Computed values

Compound & Symmetry & Case & Theory & Result \\
\hline
Mg₃TiNi₄ & P4/mmm & - & PET-OMat-S (machine-learned potential) & minimum optical phonon frequency ω_min at the Γ point (imaginary modes negative) 84.48 cm⁻¹ \\
Ti₅Te₄ & I4/m & Co-on-Ti substitution (7-fold site), substitution level 1/15 & DFT-r2SCAN & density of states within about 0.4 eV of the Fermi energy 0.901 states/eV per atom \\
TaRu₆Al₅ & Cmmm & neutral Ru-site vacancy (next to 6 Al, 6 Ru and 2 Ta), 36 atoms/cell & DFT-r2SCAN & mean radial displacement of the defect's first coordination shell (positive outward) -0.013 Å; maximum displacement of a host atom from its unrelaxed position 0.061 Å \\
Nb₂CSb & R3̄m & (112̄0) surface plane, film thickness 8.2 Å & MS-PBEl & vacuum work function 3.87 eV \\